DFT results

Hf4Te7S (P3m1) by PET-MAD-S 1.6 (machine-learned potential) (remark: doubtful: it includes the strain energy of another functional's geometry) → mixing enthalpy with respect to P-3m1 HfS2 and P-3m1 HfTe2 6.805 meV per atom